Calculated properties

BEEF-vdW run on Cu2ZnSiO4 (space group C2/m, no. 12) finished: cell volume per atom = 10.9 Å³ per atom
PET-MAD-S 1.6 (machine-learned potential) run on Cd4SnSSe4 (space group R3m, no. 160) finished: lowest zone-center optical phonon frequency (negative if imaginary) = 38.24 cm^-1
HSE06 run on AuGeBi (space group P3m1, no. 156) finished: stiffness matrix element C13 = 53.61 GPa, stiffness matrix element C33 = 79.83 GPa, stiffness matrix element C44 = 26.29 GPa, ν_VRH = 0.365, vL (polycrystal) = 2.303 km/s, transverse acoustic velocity vT in polycrystalline form = 1.061 km/s
r2SCAN run on ZrVN2 (space group Pmma) finished: cell volume per atom = 10.6 Å³ per atom
r2SCAN+D3(BJ) run on HgB2Si8N8 (space group P-3m1, no. 164) finished: theoretical density = 2.610 g/cm³, average nearest-neighbor distance = 1.651 angstrom, lattice parameter a = 8.217 angstrom, lattice parameter c = 6.082 angstrom, mean nearest-neighbour distance of Si = 1.593 angstrom
r2SCAN+SOC run on PdSnBi2 (space group Cmmm), on the lattice of PdSnSb2 (remark: doubtful) finished: ⟨vF⟩ = 7.990 10⁵ m/s
r2SCAN run on NbTi2C2N (space group P3m1, no. 156) finished: electronic DOS in a window of about ±0.2 eV centered on the Fermi energy = 0.322 states/eV per atom, orientationally averaged unscreened plasma frequency = 5.140 eV, ab-plane unscreened plasma frequency = 5.569 eV, ωp ∥ c = 4.149 eV, direction-averaged ρλ = 11.41 10⁻¹⁶ Ω m², product of resistivity and electron mean free path in the ab plane = 10.04 10⁻¹⁶ Ω m²
HSE06 run on Lu2AgSn (space group Fm-3m, no. 225), keeping the Y2AgSn lattice finished: electronic DOS in a window of about ±0.2 eV centered on the Fermi energy = 0.675 states/eV per atom, ⟨vF⟩ = 5.035 10⁵ m/s
r2SCAN run on Hg3STe2 (space group Cc, no. 9) finished: cell volume per atom = 32.0 Å³ per atom
PBEsol run on Ga2Te3 (space group Cc, no. 9) finished: compression modulus = 27 GPa
SG4 run on WMoRuNi (space group Pmm2, no. 25) finished: electronic DOS in a window of about ±0.2 eV centered on the Fermi energy = 0.939 states/eV per atom, ⟨vF⟩ = 3.435 10⁵ m/s, orientationally averaged unscreened plasma frequency = 5.331 eV, direction-averaged ρλ = 7.507 10⁻¹⁶ Ω m²
PBEsol run on ordered Sr0.2Ca0.8O (space group C2/m, no. 12), +1.6% equibiaxial strain in (001) finished: ε(0) = 19.3
HSE12 run on MgAl2Se4 (space group P-42m) finished: calculated band-gap energy = 3.49 eV
PBEsol run on ScHf2N3 (space group P-3m1) finished: compression modulus = 257 GPa
MACE-MPA-0 (machine-learned potential) run on BeZnSn2As4 (space group I-4, no. 82) finished: Hill shear modulus = 28.82 GPa, Young's modulus (Voigt–Reuss–Hill average) = 75.00 GPa, stiffness matrix element C11 = 88.72 GPa, stiffness matrix element C12 = 48.92 GPa, stiffness matrix element C13 = 50.88 GPa, stiffness matrix element C33 = 86.74 GPa
GW (G0W0 from r2SCAN) run on GaAl5PAs5 (space group P3m1, no. 156), +2.4% equibiaxial strain in (0001) finished: calculated band-gap energy = 1.99 eV
SevenNet-0 (machine-learned potential) run on CuPd2In3 (space group P-3m1, no. 164) finished: heat of formation = -0.32 eV per atom
TASK run on BiSbO3 (space group Pna2_1, no. 33) finished: hole eff. mass (directional harmonic avg.) = 1.360 m₀
r2SCAN run on WSi3C4 (space group Amm2, no. 38) finished: lowest zone-center optical phonon frequency (negative if imaginary) = 142.4 cm^-1
PET-MAD-S 1.6+D3(BJ) (machine-learned potential) run on Sr2TiO4 (space group Pbam, no. 55) finished: Hill shear modulus = 67.17 GPa, Young's modulus (Voigt–Reuss–Hill average) = 171.4 GPa, ν_VRH = 0.276, vL (polycrystal) = 6.587 km/s, transverse acoustic velocity vT in polycrystalline form = 3.667 km/s, θD^el = 508.9 K
revTPSS run on PbGaAlTe4 (space group P4/nbm, no. 125) finished: electron band mass = 0.08 m₀
r2SCAN run on LaRu2GeAs (space group I4mm, no. 107) finished: ρλ along the c-axis = 10.06 10⁻¹⁶ Ω m²
r2SCAN-L run on W2SiGe3 (space group Amm2) finished: cell volume per atom = 14.9 Å³ per atom
PBEsol run on CoCrO3 (space group R-3, no. 148) (remark: without LO-TO splitting) finished: highest-frequency Γ mode without LO–TO splitting = 613 cm^-1
PBEsol run on Na2Mg2AsSb (space group P4mm, no. 99) (remark: doubtful) finished: direction-averaged optical dielectric constant = 9.110, orientationally averaged refractive index in the long-wavelength limit = 3.018
PET-MAD-S 1.6 (machine-learned potential) run on Hf2ZnIn (space group P4/mmm, no. 123) finished: cell volume per atom = 19.4 Å³ per atom
PBEsol run on orthorhombic Cu3AsS4 (remark: without LO-TO splitting) finished: highest-frequency Γ mode without LO–TO splitting = 344 cm^-1
r2SCAN+D3(BJ) run on In2Al3P4As (space group Imm2, no. 44) (remark: doubtful) finished: electron band mass = 0.34 m₀
mTASK run on fluorite CaF2, +1.5% strain applied along the [110] axis finished: calculated band-gap energy = 11.26 eV; vs measured: unstrained CaF2 (Fm-3m): band gap = 12.0 eV (approximate value)
r2SCAN run on HfIr2Ga (space group I4/mmm, no. 139) finished: cell volume per atom = 15.6 Å³ per atom
HSE06 run on K2CdSnBi2 (space group P3m1) finished: Hill shear modulus = 4.30 GPa, Young's modulus (Voigt–Reuss–Hill average) = 11.95 GPa, stiffness matrix element C11 = 39.19 GPa, stiffness matrix element C12 = 18.01 GPa, stiffness matrix element C13 = 7.56 GPa, stiffness matrix element C33 = 24.44 GPa
HSE06 run on AuPbAs (space group P3m1), on the lattice of AuSnAs (remark: without LO-TO splitting) finished: highest-frequency Γ mode without LO–TO splitting = 177 cm^-1